Cu₄Zn₂SiGeS₈ (#38)
functional: DFT (LDA)
remark: doubtful: it includes the strain energy of another functional's geometry
mixing energy relative to Cu₂ZnGeS₄ and Cu₂ZnSiS₄ in the I4̄2m structure: 1.495 meV atom⁻¹

Cu3Au-type TiIr₃, (111) slab, film 4.4 angstroms in thickness
functional: DFT (r2SCAN)
E_vac − E_F: 4.79 eV

Co3IrAl2Ga2 (Pmmm)
functional: hybrid DFT (HSE06)
calculated energy band gap: 0.00 eV

V₂Cr₃ (#139), Cr_V⁰, supercell size: 25 atoms
functional: SCAN+rVV10
mean density of states in a window of roughly ±0.4 eV centred on E_F: 0.673 states/eV per atom

Hf₂Co₂In, (100) surface slab, ~7 Å thick, indexed on the ordered crystal's axes, outermost Co replaced by Ir
functional: rev-vdW-DF2
mean density of states in a window of roughly ±0.2 eV centred on E_F: 0.747 states/eV per atom

Cs5CuSb2 (R-3m), (11-20) surface, 6.3 Å film
functional: DFT (LDA)
remark: doubtful: it includes the strain energy of another functional's geometry
surface energy: 0.27 J/m2

TiV2Ir (P42/mmc), neutral V-on-Ir antisite, 32-atom cell, from the pure elements
functional: DFT (r2SCAN)
E_f: 2.56 eV

Rb₂K₂AuBr₂Cl (#10)
functional: HLE17
electron effective mass: 0.87 m₀

UV2 (Fd-3m), neutral U vacancy, 24-atom cell, V-rich
functional: MACE-MPA-0 (machine-learned potential)
E_f: 3.55 eV

In₃GaAs₄ (#38), S_As (site 4 of 5), substitution level 1/16
functional: r²SCAN+rVV10
remark: doubtful: it includes the strain energy of another functional's geometry
substitution energy E_sub: -0.04 eV

Au₃Ag₇Ga (#143), Cd_Ag (next to 7 Ag, 2 Au and 2 Ga), substitution level 1/21
functional: DFT (r2SCAN)
substitution energy E_sub: -0.12 eV

LaRh₂B₂N (#139), V_La⁰, 30-atom cell, chemical potentials of the pure elements
functional: SG4
remark: doubtful: it includes the strain energy of another functional's geometry
E_f: 5.19 eV

Pt₂Ga₃ (#12)
functional: DFT-PBEsol
calculated energy band gap: 0.00 eV

Ti₆BP₂ (#189), V_Ti⁰ (12-fold site), 27-atom cell, chemical potentials of the pure elements
functional: DFT-PBEsol
E_f: 3.60 eV

Zr₂NiGe₂ (#12), (001) slab, film 8.5 angstroms in thickness
functional: r²SCAN+rVV10
E_vac − E_F: 3.76 eV

Nb5Mo3 (P4/mmm), (110) surface, 6.8 Å film
functional: hybrid DFT (HSE06)
calculated energy band gap: 0.00 eV

RbIF (I4/mmm)
functional: hybrid DFT (HSE06)
calculated minimum vertical band gap: 2.642 eV

molybdenum mononitride (#194), Cl_N, 6.25% Cl substitution
functional: DFT (r2SCAN)
cell parameter a: 2.879 angstrom
unit-cell parameter c: 11.53 angstrom
average nearest-neighbor distance at the 6-coordinate dopant site: 2.347 angstrom
lattice volume change on a per-atom basis: 3.112 %

scandium tribromide, two-dimensional (2D) nanosheet
functional: sX-LDA
electron affinity (EA): 3.97 eV

Nb₄VC₅ (#12)
functional: DFT (r2SCAN)
E_form: -0.64 eV/atom

lutetium orthophosphate (#88), V_O⁰, 24-atom cell, chemical potentials of the pure elements
functional: r²SCAN+D3(BJ)
remark: doubtful: it includes the strain energy of another functional's geometry
E_f: 5.26 eV

CsPbAs (#8), Rb_Cs, substitution level 1/12
functional: DFT (r2SCAN)
substitution energy E_sub: 0.07 eV

Au3InSbBi (P21/m), (010) surface, 4.1 Å film
functional: DFT (r2SCAN)
remark: doubtful: it includes the strain energy of another functional's geometry
surface energy: 0.38 J/m2

ZrNbSe₂Te₂ (#10), Bi_Te, substitution level 1/8
functional: mBEEF
remark: doubtful: it includes the strain energy of another functional's geometry
substitution energy E_sub: 1.33 eV